DFT results

At the GGA-PBEsol level, a (010)-oriented surface of ordered Cd0.5Zn0.5Te (Pmc21, No. 26) (7.7 Å thick) shows a surface energy σ of 0.26 J/m2.